{"compound": "In2Sc2YN5", "space_group": "Cm", "system": "biaxially strained by +1% in the (001) plane", "method": "DFT (PBEsol)", "longest center-to-vertex distance in the Y coordination polyhedron [Å]": 2.396, "strain perpendicular to the (001) plane [%]": -0.739}
{"compound": "ScYN2", "space_group": "C2/m", "system": "-0.8% [100] uniaxial strain", "method": "DFT (PBEsol)", "longest center-to-vertex distance in the Y coordination polyhedron [Å]": 2.427, "average lateral strain [%]": 0.167}
{"compound": "InYN2", "space_group": "Cm", "system": "biaxially strained by +2.4% in the (010) plane", "method": "DFT (PBEsol)", "longest center-to-vertex distance in the Y coordination polyhedron [Å]": 2.508, "strain perpendicular to the (010) plane [%]": -1.325}
{"compound": "YTaO4", "space_group": "P21", "system": "+2.4% biaxial strain in the (001) plane", "method": "DFT (PBEsol)", "longest center-to-vertex distance in the Y coordination polyhedron [Å]": 2.440, "strain perpendicular to the (001) plane [%]": -2.089}
{"compound": "YPb2TaO6", "space_group": "Amm2", "method": "DFT (PBE)", "longest center-to-vertex distance in the Y coordination polyhedron [Å]": 2.344}
{"compound": "ScY3Si6N8O6", "space_group": "Cm", "system": "-1% [100] uniaxial strain", "method": "DFT (PBEsol)", "longest center-to-vertex distance in the Y coordination polyhedron [Å]": 2.930, "average lateral strain [%]": 0.233}
{"compound": "AlScYN3", "space_group": "C2/m", "system": "pressurized to 6 GPa", "method": "DFT (PBE)", "longest center-to-vertex distance in the Y coordination polyhedron [Å]": 2.478, "relative volume variation [%]": -3.261}
{"compound": "Sc2YN3", "space_group": "Immm", "method": "DFT (PBE)", "longest center-to-vertex distance in the Y coordination polyhedron [Å]": 2.388}
{"compound": "TaYLa2O7", "space_group": "Cmmm", "system": "pressurized to 5 GPa", "method": "DFT (PBEsol)", "longest center-to-vertex distance in the Y coordination polyhedron [Å]": 2.547, "relative volume variation [%]": -3.348}
{"compound": "AlGaYN3", "space_group": "Imm2", "system": "biaxially strained by +1.6% in the (001) plane", "method": "DFT (PBEsol)", "longest center-to-vertex distance in the Y coordination polyhedron [Å]": 2.336, "strain perpendicular to the (001) plane [%]": -0.737}
{"compound": "KYAg8", "space_group": "C2/m", "system": "-3% biaxial strain in the (001) plane", "method": "DFT (PBE)", "longest center-to-vertex distance in the Y coordination polyhedron [Å]": 4.083, "strain perpendicular to the (001) plane [%]": 6.389}
{"compound": "NbYO4", "space_group": "P2_1/c", "system": "biaxially strained by +2.4% in the (001) plane", "method": "r2SCAN meta-GGA", "longest center-to-vertex distance in the Y coordination polyhedron [Å]": 2.367, "strain perpendicular to the (001) plane [%]": -1.880}
{"compound": "YAl3O6", "space_group": "C2/m", "system": "+1.5% biaxial strain in the (001) plane", "method": "DFT (PBE)", "longest center-to-vertex distance in the Y coordination polyhedron [Å]": 2.384, "strain perpendicular to the (001) plane [%]": -1.013}
{"compound": "InSc2YN4", "space_group": "Pmm2", "system": "biaxially strained by +2% in the (001) plane", "method": "DFT (PBEsol)", "longest center-to-vertex distance in the Y coordination polyhedron [Å]": 2.391, "strain perpendicular to the (001) plane [%]": -1.039}
{"compound": "Ga2In4YLu", "space_group": "Pmm2", "system": "biaxially strained by +3% in the (001) plane", "method": "DFT (PBEsol)", "longest center-to-vertex distance in the Y coordination polyhedron [Å]": 3.212, "strain perpendicular to the (001) plane [%]": -2.287}
{"compound": "Y6TaNbO14", "space_group": "C2/m", "system": "+1.5% biaxial strain in the (010) plane", "method": "DFT (PBE)", "longest center-to-vertex distance in the Y coordination polyhedron [Å]": 2.605, "strain perpendicular to the (010) plane [%]": -1.183}